Compound, Symmetry, System, Functional, Remark, Result, experiment
tetragonal Fe2B, #140, -, r2SCAN+rVV10, doubtful: it includes the strain energy of another functional's geometry, ΔHf -0.24 eV atom⁻¹, formation enthalpy = -17 kcal/mol (298 K)
anti-K2NiF4-type Bi2Ca4O, -, "arsenic substituting for bismuth, 1/10 substitution", r2SCAN meta-GGA, -, substitutional energy -0.69 eV, -
LiO, #187, "(11-20)-oriented surface, film 6.2 angstroms in thickness", r2SCAN+D4, -, IP 3.95 eV, -
Ir2Ca3Si4, #12, "tantalum substituting for calcium (8-fold site), 1/9 substitution", AM05, -, electronic density of states near the Fermi level (within about 0.4 eV) 0.434 states/eV per atom, -
Sc2La5Mg, #107, -, r2SCAN meta-GGA, -, electronic density of states near the Fermi level (within about 0.4 eV) 1.194 states/eV per atom, -
PtPS, #198, -, HSEsol+SOC, -, electronic density of states near the Fermi level (within about 0.4 eV) 0.412 states/eV per atom, -
Cu3SbTe4, #121, "(100)-oriented surface, film 6.0 angstroms in thickness", DFT-LDA, doubtful: it includes the strain energy of another functional's geometry, surface energy 0.55 J m⁻², -
Lu4Ba3O9, #146, -, DFT (PBEsol), -, hole effective mass (harmonic mean over directions) 1.082 m₀, -
Bi2SmO4Cl, #123, "bromine substituting for chlorine, 1/4 substitution", HSE06 hybrid DFT, "doubtful: the run may have ended in a false, metastable or unconverged electronic or spin state", electronic density of states near the Fermi level (within about 0.4 eV) 0.269 states/eV per atom; degree of spin polarisation around EF 99.99 %, -
Pt3Ir, #129, "(100)-oriented surface, film 8.2 angstroms in thickness", MS-PBEl, -, work function φ 5.23 eV, -
Sb4SSeTe4, #8, "2D form, 2L", HSE06@PBE, doubtful, IP 4.53 eV, -
In4P2AsSb, #8, -, DFT-LDA, "doubtful: the k-points may have missed a band edge, or a crossing of bands", calculated occupied-unoccupied gap 0.073 eV, -